Simulation summary

Calculations on a cubic YMg(100) contact on tetragonal BaSrTi2O6(110) [perovskite (100)] with r2SCAN+rVV10 with HSE06 band edges (remark: this method failed a lab check: a barrier's change between two metals on one substrate) yield an E_c − E_F at the interface of 0.0168 eV and an E_F − E_v at the interface of 3.29 eV.
Calculations on a cubic Pd(111) contact on rhombohedral B6As(10-11), fit 2 with r2SCAN+rVV10 with HSE06 band edges (remark: this method failed a lab check: a barrier's change between two metals on one substrate) yield an E_c − E_F at the interface of 1.80 eV and an E_F − E_v at the interface of 1.59 eV.
Calculations on a cubic PrMg(110) contact on orthorhombic SrZrO3(010) with r2SCAN+rVV10 with HSE06 band edges (remark: this method failed a lab check: a barrier's change between two metals on one substrate; 4f levels left out) yield an E_c − E_F at the interface of 0.952 eV and an E_F − E_v at the interface of 4.35 eV.
Calculations on Fm-3m TiC(100) on R3m InGaZnO4(11-20) with r2SCAN+rVV10 with HSE06 band edges (remark: this method failed a lab check: a barrier's change between two metals on one substrate) yield an E_c − E_F at the interface of 0.566 eV and an E_F − E_v at the interface of 2.42 eV.
Calculations on a hexagonal Ti2InN(0001) contact on orthorhombic InS(101) with r2SCAN+rVV10 with HSE06 band edges (remark: this method failed a lab check: a barrier's change between two metals on one substrate) yield an E_c − E_F at the interface of 0.670 eV and an E_F − E_v at the interface of 1.22 eV.
With r2SCAN+rVV10 with HSE06 band edges, we obtain for the HfO2(210) (polar orthorhombic hafnia type)/Rh(001) interface an E_c − E_F at the interface of 2.84 eV.
Calculations on a cubic Pt(110) contact on orthorhombic Sr2PdO3(001) with r2SCAN+rVV10 with HSE06 band edges (remark: this method failed a lab check: a barrier's change between two metals on one substrate) yield an E_c − E_F at the interface of 0.502 eV and an E_F − E_v at the interface of 1.53 eV.
With r2SCAN+rVV10 with HSE06 band edges, we obtain for a cubic Ta(100) contact on orthorhombic CaSO4(010) (remark: this method failed a lab check: a barrier's change between two metals on one substrate) an E_c − E_F at the interface of 2.60 eV and an E_F − E_v at the interface of 5.62 eV.
Calculations on the SrO-terminated cubic perovskite-type SrTiO3(001)/Pt(111) interface with r2SCAN+rVV10 with HSE06 band edges yield an E_c − E_F at the interface of 1.96 eV.
With r2SCAN+rVV10 with HSE06 band edges, we obtain for the scheelite-type PbWO4(101)/Ag(111) interface an E_c − E_F at the interface of 1.85 eV.
Calculations on Pd on AlAs(001) with r2SCAN with HSE06 band edges (remark: this method failed a lab check: a barrier's change between two contacts on one III–V crystal; this method failed a lab check: a barrier's change between two nitrides or other such compounds on Si or Ge) yield an E_c − E_F at the interface of 0.972 eV and an E_F − E_v at the interface of 1.02 eV. In the lab, Pd on AlAs shows a Schottky barrier for electrons of 1 eV (300 K, n-type, highest reported value).
Calculations on Mo3Si on InP(001) with r2SCAN with HSE06 band edges (remark: this method failed a lab check: a barrier's change between two contacts on one III–V crystal; this method failed a lab check: a barrier's change between two nitrides or other such compounds on Si or Ge) yield an E_c − E_F at the interface of 0.278 eV and an E_F − E_v at the interface of 1.06 eV.
Calculations on a hexagonal Ta2GaC(0001) contact on rhombohedral CaCN2(01-12) with r2SCAN+rVV10 with HSE06 band edges (remark: this method failed a lab check: a barrier's change between two metals on one substrate) yield an E_c − E_F at the interface of 1.88 eV and an E_F − E_v at the interface of 2.97 eV.
With r2SCAN+rVV10 with HSE06 band edges, we obtain for 1L-WS2 on a Ti3C2Cl2 electrode (remark: this method failed a lab check: a barrier's change between two contacts, against spectra) an E_c − E_F at the interface of 0.835 eV and an E_F − E_v at the interface of 1.23 eV.
Calculations on 1L-PdSe2 on an Au(111) electrode with r2SCAN+rVV10 with HSE06 band edges (remark: this method failed a lab check: a barrier's change between two contacts, against spectra) yield an E_c − E_F at the interface of 0.869 eV and an E_F − E_v at the interface of 1.38 eV.
Calculations on a cubic Rh(111) contact on rhombohedral CsICl2(01-12), fit 2 with r2SCAN+rVV10 with HSE06 band edges (remark: this method failed a lab check: a barrier's change between two metals on one substrate) yield an E_c − E_F at the interface of 1.93 eV and an E_F − E_v at the interface of 1.28 eV.
Calculations on a cubic ThSe(100) contact on rhombohedral Al4C3(0001) with r2SCAN+rVV10 with HSE06 band edges (remark: this method failed a lab check: a barrier's change between two metals on one substrate) yield an E_c − E_F at the interface of 0.447 eV and an E_F − E_v at the interface of 1.70 eV.
With r2SCAN+rVV10 with HSE06 band edges, we obtain for a hexagonal Ti(10-10) contact on tetragonal Sr4P2O(101) (remark: this method failed a lab check: a barrier's change between two metals on one substrate) an E_c − E_F at the interface of 0.0379 eV and an E_F − E_v at the interface of 1.87 eV.
Calculations on a cubic MgAu(110) contact on monoclinic As2Te3(201) with r2SCAN+rVV10 with HSE06 band edges (remark: this method failed a lab check: a barrier's change between two metals on one substrate) yield an E_c − E_F at the interface of 0.240 eV and an E_F − E_v at the interface of 0.425 eV.
With r2SCAN+rVV10 with HSE06 band edges, we obtain for a hexagonal MoP(10-10) contact on orthorhombic AlTaO4(010) (remark: this method failed a lab check: a barrier's change between two metals on one substrate) an E_c − E_F at the interface of 2.72 eV and an E_F − E_v at the interface of 2.26 eV.
Calculations on a cubic PdCu3(100) contact on tetragonal BaSrTi2O6(110) [perovskite (100)] with r2SCAN+rVV10 with HSE06 band edges (remark: this method failed a lab check: a barrier's change between two metals on one substrate) yield an E_c − E_F at the interface of 0.169 eV and an E_F − E_v at the interface of 3.14 eV.
Calculations on a cubic Pt(100) contact on cubic SrZrO3(100) with r2SCAN+rVV10 with HSE06 band edges (remark: this method failed a lab check: a barrier's change between two metals on one substrate) yield an E_c − E_F at the interface of 2.76 eV and an E_F − E_v at the interface of 2.09 eV.
With r2SCAN with HSE06 band edges, we obtain for HfSi on Ga2AsP(001) (remark: this method failed a lab check: a barrier's change between two contacts on one III–V crystal; this method failed a lab check: a barrier's change between two nitrides or other such compounds on Si or Ge) an E_c − E_F at the interface of 1.02 eV and an E_F − E_v at the interface of 0.792 eV.
With r2SCAN+rVV10 with HSE06 band edges, we obtain for a cubic HfRu(100) contact on orthorhombic Sr3SiO(010) (remark: this method failed a lab check: a barrier's change between two metals on one substrate) an E_c − E_F at the interface of 0.767 eV and an E_F − E_v at the interface of -0.0839 eV.
With r2SCAN+rVV10 with HSE06 band edges, we obtain for a hexagonal Pt2B(0001) contact on rhombohedral Al2O3(01-12) (remark: this method failed a lab check: a barrier's change between two metals on one substrate) an E_c − E_F at the interface of 4.47 eV and an E_F − E_v at the interface of 3.72 eV.
With r2SCAN+rVV10 with HSE06 band edges, we obtain for Fm-3m NbN(100) on P63mc CdSe(10-10) (remark: this method failed a lab check: a barrier's change between two metals on one substrate) an E_c − E_F at the interface of -0.130 eV and an E_F − E_v at the interface of 1.59 eV.
With r2SCAN+rVV10 with HSE06 band edges, we obtain for a hexagonal C(0001) contact on TiO2(101) (I41/amd) (remark: this method failed a lab check: a barrier's change between two metals on one substrate) an E_c − E_F at the interface of 0.297 eV and an E_F − E_v at the interface of 3.30 eV.
With r2SCAN+rVV10 with HSE06 band edges, we obtain for a monoclinic Pd5B2(100) contact on hexagonal LiO(11-20) (remark: this method failed a lab check: a barrier's change between two metals on one substrate) an E_c − E_F at the interface of 2.33 eV and an E_F − E_v at the interface of 2.04 eV.
With r2SCAN+rVV10 with HSE06 band edges, we obtain for a hexagonal HfB2(10-11) contact on hexagonal WSe2(0001) (remark: this method failed a lab check: a barrier's change between two metals on one substrate) an E_c − E_F at the interface of 0.470 eV and an E_F − E_v at the interface of 0.946 eV.
With r2SCAN+rVV10 with HSE06 band edges, we obtain for a hexagonal PtSn(10-11) contact on tetragonal InGaSb2(001) [zincblende (100)] (remark: this method failed a lab check: a barrier's change between two metals on one substrate) an E_c − E_F at the interface of -0.00786 eV and an E_F − E_v at the interface of 0.120 eV.
With r2SCAN+rVV10 with HSE06 band edges, we obtain for a tetragonal MoSi2(101) contact on rhombohedral CaCN2(01-12) (remark: this method failed a lab check: a barrier's change between two metals on one substrate) an E_c − E_F at the interface of 2.13 eV and an E_F − E_v at the interface of 2.73 eV.
With r2SCAN+rVV10 with HSE06 band edges, we obtain for a cubic Ag(111) contact on orthorhombic MgNb2O6(010), fit 3 (remark: this method failed a lab check: a barrier's change between two metals on one substrate) an E_c − E_F at the interface of 1.26 eV and an E_F − E_v at the interface of 3.92 eV.